Calculated properties

* lutetium tungstate [C2/c]: r²SCAN shifted to the HSE06 gap photon energy hν at the 1 per micron onset of direct absorption 5.39 eV, calculated blueshift of the absorption onset from the bandgap 0.15 eV, photon energy hν at the 10 per micron onset of direct absorption 5.58 eV, α_dir(589 nm) 0.00 per μm, ideal PCE at 0.5 μm absorber thickness (direct transitions only) 0.0 %